First-principles data

the gas-phase dissociative ionization e⁻ + NbCl5(OMe2) → NbCl5 + Me2O⁺ + 2 e⁻ was studied in r2SCAN-D4//ωB97X-D3(BJ) (remark: not checked against measurements), where its thermodynamic threshold (T = 0 K) equals 10.18 eV.
the gas-phase dissociative electron attachment e⁻ + Si(tBu)Cl3 → SiCl3 + tBu⁻ was studied in CCSD(T)//ωB97X-D3(BJ) (remark: not checked against measurements), where its thermodynamic threshold (T = 0 K) equals 3.77 eV.